DFT results

We ran r²SCAN+rVV10 on SnC5ONH4SCl (space group P-1) and found that its energy separation between the two highest valence bands is 0.14 eV.
When YAgIn (space group P-6m2) is calculated with r2SCAN meta-GGA, the Y-site V_zz is -3.06 ×10²¹ V/m², the Y-site field-gradient asymmetry parameter is 0.00, the Ag-site V_zz is 13.9 ×10²¹ V/m², the Ag-site field-gradient asymmetry parameter is 0.00, the In-site V_zz is 15.5 ×10²¹ V/m² and the In-site field-gradient asymmetry parameter is 0.00.